amorphous form of InGaZnO4, O atom (bonded to 1 In, 1 Ga and 1 Zn; 2.29 Å from the defect) at interstitial H (charge -1; as a hydroxyl; nearest metals Ga at 2.5 Å, Ga at 2.7 Å, In at 2.7 Å, Zn at 2.7 Å and Ga at 2.8 Å) / DFT-r2SCAN (remark: not checked against measurements; a learned potential made the glass; it may ionize in a larger cell; metals trap two of the electrons, and in HSE06 such forms are almost never as stable as charge +1; includes a lasting rearrangement of the glass; without the cell's charged background, about 0.2 eV higher per unit of positive charge; with the core hole its sign may differ) / initial-state oxygen 1s core-electron binding energy minus its mean value in the film without defects 0.00 eV / ΔEB(O 1s, initial state) with respect to the same site in the defect-free cell -0.04 eV